crystal	space group	case	method	theoretical bandgap energy [eV]
tetragonal Cd2AsI	I-42d, No. 122	constrained to the Cd2AsBr lattice	GGA-PBEsol	0.70
rhombohedral Y2SSe2	R-3m, No. 166	-	HSE06+D3	2.53
Re2CoSn3	Cmmm	-	HSE	0.00
TiNbRu2	P4/mmm	+1.2% shear strain between [100] and [001]	WC	0.00
orthorhombic zinc silicon nitride	Pna2_1, No. 33	(001) in-plane biaxial strain of +1%	PBEsol+D3(BJ)	3.21
monoclinic K2RbCsO4	C2, No. 5	-	SCAN	2.68
orthorhombic MoNbSi2	Imm2, No. 44	constrained to the NbMoAs2 lattice	HSE	0.00
tetragonal AlSnMn	P4_2/mmc, No. 131	-	HSE	0.00